Calculated properties

1. InGaTe2 (I222): LDA volume 27.3 Å³ per atom
2. CaIrO3-type gallium(III) oxide (Cmcm): SevenNet-0 (machine-learned potential) formation energy -1.63 eV per atom; vs experiment: Ga2O3 (C2/m): formation enthalpy = -259.9 kcal/mol (298 K)